Calculated properties

HgO6V2 (Amm2) / HSE06 / ΔHf -1.87 eV/atom
Br6LiRb2Rh (P-3m1), uniaxial [11-20] strain of +3% / TASK / theoretical band gap Eg 1.91 eV
O12WY6 (R-3), ε_biax = -3% in the (11-20) plane / PBEsol / E_strain 20.28 meV atom⁻¹ / ⟨σ∥⟩ (tension positive) -8.428 GPa
Br2Cl4Fr2KSc (I4/mmm) / PET-MAD-S 1.6 (machine-learned potential) / isotropic shear modulus μ (Hill approximation) 5.76 GPa / Hill Young's modulus EH 15.58 GPa / single-crystal elastic constant C11 29.47 GPa / single-crystal elastic constant C12 18.26 GPa / single-crystal elastic constant C13 5.52 GPa / single-crystal elastic constant C33 41.04 GPa
Ge2HfTa2Zr (I4mm) / r2SCAN-L / ΔHf -0.59 eV/atom
As2LaSb2Sr (Amm2) / r²SCAN / theoretical band gap Eg 0.00 eV
AuInTe2 (I-42d) / r²SCAN / ΔHf -0.30 eV/atom
MgLu3O (Pmmm) / rVV10 / density of states N(E) averaged over approximately EF ± 0.2 eV 0.761 states/eV per atom